Simulation summary

According to DFT (PBEsol), the (110) surface of Co-Ni-Al compound CoNiAl2 (space group P4/mmm) (slab thickness = 6.0 Å) has a work function of 4.87 eV.